Computed values

Formula & Symmetry & System & Theory & Remark & Result \\
\hline
Ti$_2$Mo$_2$C$_3$ & R$\bar{3}$m & neutral vacancy on the Mo sublattice, 28-atom cell, chemical potentials of the pure elements & hybrid DFT (HSE06) & doubtful: it includes the strain energy of another functional's geometry & E$_{form}$ 4.56 eV \\
Nb$_2$Cu$_3$Al & P6$_3$/mmc & - & DFT (r2SCAN) & - & mean density of states in a window of roughly ±0.4 eV centred on E$_F$ 0.780 states/eV per atom; spin polarization ratio near the Fermi energy -41.59 %; largest local spin magnetic moment μ$_{spin}$ 0.630 μB \\
Ti$_4$VPd$_3$ & P4/mmm & (110) facet, 10.2 Å thin film & DFT (PBEsol) & - & mean density of states in a window of roughly ±0.2 eV centred on E$_F$ 1.290 states/eV per atom; spin polarization ratio near the Fermi energy 6.51 %; largest local spin magnetic moment μ$_{spin}$ 0.976 μB \\
Ti$_7$Al & Fm$\bar{3}$m & neutral Al on the Ti site (next to 2 Al and 10 Ti), 32 atoms/cell & optB88-vdW & - & mean density of states in a window of roughly ±0.4 eV centred on E$_F$ 1.476 states/eV per atom \\
HfPtSi & P2$_1$/m & (010) facet, 5.8 Å thin film & rev-vdW-DF2 & doubtful: it includes the strain energy of another functional's geometry & surface energy 2.55 J/m^2 \\
MgPbSe2 & C2/m & (100) surface, 4.0 Å film & DFT (PBEsol) & - & surface energy 0.37 J/m^2 \\
Si2Ge3C3 & Cm & - & hybrid DFT (HSE06) & doubtful: it includes the strain energy of another functional's geometry & excess enthalpy over a mechanical mixture of I$\bar{4}$2m Si$_5$C$_3$ and I$\bar{4}$2m Ge$_5$C$_3$ 47.61 meV atom⁻¹ \\
Sr2PdIn2Sn4 & I4/mmm & (101) surface, 22.7 Å film & SevenNet-l3i5 (machine-learned potential) & - & surface energy 0.46 J/m^2 \\
CdVO$_3$ & Pnma & (100) facet, 14.3 Å thin film & PBEsol+DMFT & - & maximum PM-phase persistent d-shell moment 0.998 μB; highest instantaneous on-site magnetic moment of the d electrons 1.579 μB \\
Zr$_3$N$_4$ & R$\bar{3}$m & neutral vacancy on the Zr sublattice (6-fold site), 28-atom supercell, N-rich conditions & DFT (r2SCAN) & doubtful & E$_{form}$ 6.81 eV \\
HfZr$_3$SeTe$_7$ & Pm & neutral vacancy on the Te sublattice (site 2 of 7), 24 atoms/cell & SCAN+rVV10 & - & mean density of states in a window of roughly ±0.4 eV centred on E$_F$ 0.401 states/eV per atom \\
Sr$_2$PtAl & R3m & (11$\bar{2}$0) facet, 8.7 Å thin film & DFT (r2SCAN) & - & surface energy 0.66 J/m^2 \\
HfZrTiS6 & - & Cl substituting for S (next to 2 Hf and 1 Zr) in a sheet, 5.56% Cl & TM & doubtful & workfunction 5.32 eV \\
RbKC$_2$ & Pnma & (010) facet, 8.6 Å thin film & HISS & - & calculated electronic band gap 4.10 eV \\
CuSiO3 & Pmma & Au substituting for Cu, 1 in 6 & rVV10 & not the ground state & total magnetic moment per cell 4 μB; largest local spin magnetic moment μ$_{spin}$ 0.644 μB \\
Ir$_2$Rh & P$\bar{3}$m1 & (0001) facet, 19.8 Å thin film & HSEsol & - & workfunction 5.67 eV \\